Computed values

monoclinic tantalum iron silicide Ta2FeSi2 [C2/m] was studied in r2SCAN meta-GGA, where its net magnetic moment equals 0.00 μB per atom.
Within r2SCAN meta-GGA, trigonal copper americium selenide CuAmSe2 [P3m1] is found to have a magnetisation of 0.73 T and a spin polarisation at Fermi level of 100 %.
monoclinic rubidium strontium zinc sulfide Rb2SrZn2S4 [C2/m] was studied in r²SCAN+rVV10, where its distance to the next valence band equals 0.11 eV.
Within r2SCAN meta-GGA, orthorhombic intermetallic Ca2Ni3Al9 [Cmcm] is found to have a formation energy of -0.50 eV per atom.
La2YNi4Ga2 [C2/m] was studied in r2SCAN meta-GGA, where its volume equals 18.9 Å³ per atom.
Within r2SCAN meta-GGA, rhombohedral Sc7BCl12 [R3] is found to have an electron mass (in the ab plane) of 4.4 m_e and an electron mass (along c) of 3.5 m_e.
Within r²SCAN+U, monoclinic potassium molybdenum fluoride K3MoF8 [C2/c] is found to have an electrons per atom (filled shells, K 3p) of 6.0, a band centre from the valence band top (filled shells, K 3p) of -11.20 eV, an electrons per atom (filled shells, Mo 4d) of 3.1, a band centre from the valence band top (filled shells, Mo 4d) of -4.76 eV, an electrons per atom (filled shells, F 2p) of 5.6 and a band centre from the valence band top (filled shells, F 2p) of -3.30 eV.
LaY2In [Imm2] was studied in r2SCAN meta-GGA, where its mean Bader basin volume (La) equals 31.7 Å³, its mean Bader basin volume (Y) equals 25.9 Å³ and its mean Bader basin volume (In) equals 42.3 Å³.
Within r²SCAN+rVV10, triclinic C6H12N2O4Pd [P-1] is found to have a mean Bader charge (N) of -1.08 e, a mean Bader charge (H) of 0.19 e, a mean Bader charge (Pd) of 0.81 e, a mean Bader charge (C) of 0.67 e and a mean Bader charge (O) of -1.22 e.
Within r2SCAN meta-GGA, monoclinic rubidium sodium copper arsenide RbNa3Cu2As2 [Pm] is found to have a hole mass (along b) of 0.36 m_e, a hole mass (at 15° from the normal to the ab plane) of 2.1 m_e and a hole mass (at 15° from a) of 4.6 m_e.
Within r²SCAN+rVV10, orthorhombic barium manganese scandium telluride Ba2MnScTe5 [Cmc2_1] is found to have a quadrupole coupling size (Sc) of 5.91 MHz and a highest NQR line (Sc) of 1.15 MHz.
monoclinic K2Te2O5 [P2_1/c] was studied in r2SCAN meta-GGA, where its mean Bader basin volume (K) equals 19.3 Å³, its mean Bader basin volume (Te) equals 19.8 Å³ and its mean Bader basin volume (O) equals 16.7 Å³.
monoclinic NaCr(SO4)2 [C2/m] was studied in r²SCAN+U, where its distance to the next valence band of its spin equals 0.04 eV.
Within r2SCAN meta-GGA, tetragonal intermetallic CaYAgZn [P4mm] is found to have a nearest neighbours (Y–Zn) of 3.04 Å, a nearest neighbours (Y–Ag) of 3.09 Å and a nearest neighbours (Ca–Zn) of 3.22 Å.
monoclinic CaUSi2O7 [C2] was studied in r²SCAN+U, where its volume equals 13.5 Å³ per atom.
rhombohedral lanthanum zinc manganese oxide La2ZnMnO6 [R-3] was studied in HSE06 hybrid DFT, where its calculated band gap equals 3.59 eV.
Within r²SCAN shifted to the HSE06 gap, Sr2CuO2I [R-3m] is found to have a refractive index at long wavelengths of 1.90, an electronic permittivity of 3.61, a refractive index at 589 nm of 1.95, a birefringence at long wavelengths of 0.030, a birefringence at 589 nm of 0.043 and a Abbe number of 23.
C17H11Cl2N3O [P-1] was studied in r²SCAN+rVV10, where its mean Bader basin volume (C) equals 10.3 Å³, its mean Bader basin volume (H) equals 6.2 Å³, its mean Bader basin volume (O) equals 17.1 Å³, its mean Bader basin volume (N) equals 14.3 Å³ and its mean Bader basin volume (Cl) equals 30.2 Å³.
tetragonal barium manganese antimonide BaMn2Sb2 [I4/mmm] was studied in r²SCAN+rVV10, where its mean Bader charge (Ba) equals 1.35 e, its mean Bader charge (Mn) equals 0.65 e and its mean Bader charge (Sb) equals -1.33 e.
Within r²SCAN+rVV10 shifted to the HSE06 gap, orthorhombic intermetallic KSrBi [Pnma] is found to have a refractive index at 589 nm (along a) of 3.42, a refractive index at 589 nm (along b) of 3.33 and a refractive index at 589 nm (along c) of 3.42.
tetragonal intermetallic TaNi2Ir [P4/mmm] was studied in r2SCAN meta-GGA, where its states at the Fermi level per eV per atom of its element (Ta 5d) equals 0.23, its states at the Fermi level per eV per atom of its element (Ni 3d) equals 0.16 and its states at the Fermi level per eV per atom of its element (Ir 5d) equals 0.10.
Sb-121 Moessbauer spectrometry of rhombohedral TiSbS2 [R-3m] was studied in r2SCAN meta-GGA, where its isomer shift against InSb (Sb) equals -5.23 mm/s, its quadrupole coupling (Sb) equals -11.31 mm/s, its field gradient Vzz (Sb) equals 25.8 ×10²¹ V/m² and its field gradient's asymmetry (Sb) equals 0.00.
NbO2F [Cc] was studied in r2SCAN meta-GGA, where its mean Bader charge (Nb) equals 2.96 e, its mean Bader charge (O) equals -1.10 e and its mean Bader charge (F) equals -0.75 e.
orthorhombic barium yttrium silicide BaYSi4 [Pbam] was studied in r2SCAN meta-GGA, where its formation energy equals -0.46 eV per atom.
monoclinic thallium niobium oxide TlNbO4 [P2/c] was studied in HSE06 hybrid DFT, where its calculated band gap equals 3.56 eV.
rhombohedral gadolinium yttrium oxide GdYO2 [R-3m] was studied in r2SCAN meta-GGA, where its mean interband ε2 from 800 to 2500 nm equals 15.
Within r2SCAN meta-GGA, rhombohedral potassium actinium rhodium oxide K2Ac2RhO7 [R-3c] is found to have a mean Bader charge (K) of 0.85 e, a mean Bader charge (Rh) of 1.92 e, a mean Bader charge (Ac) of 2.28 e and a mean Bader charge (O) of -1.17 e.
Within HSE06 hybrid DFT, C8H2Br4S2 [C2/c] is found to have a calculated least direct gap of 3.44 eV and a calculated band gap with spin-orbit coupling of 3.29 eV.
Within r²SCAN+U shifted to the HSE06 gap, tetragonal magnesium manganese iron oxide MgMnFeO4 [P4_122] is found to have a refractive index at long wavelengths of 2.14, an electronic permittivity of 4.57, a refractive index at 589 nm of 2.29, a birefringence at long wavelengths of 0.079, a birefringence at 589 nm of 0.073 and an onset of direct absorption at 1 per μm of 2.37 eV.
tetragonal ordered Cs0.5Rb0.5H [P4/mmm] was studied in HSE06 hybrid DFT, where its calculated least direct gap equals 3.05 eV and its calculated band gap with spin-orbit coupling equals 3.05 eV.
Within r²SCAN+rVV10, monoclinic C16H13NO5S2Se [P2_1] is found to have a formation energy of -0.22 eV per atom.
Within r2SCAN meta-GGA, Mg2Ag2Ga3 [C2/m] is found to have a permittivity at 633 nm (ε1) of -18 and a permittivity at 633 nm (ε2) of 27.